compound, space group, theory, crystal density [g/cm3], energy above the convex hull of competing phases [meV atom⁻¹], cohesion energy [eV atom⁻¹], density of states at the Fermi energy [per eV per atom]
LaAg₆Ga₂, "P4/mmm, no. 123", r²SCAN, 8.79, 37, 3.22, 0.40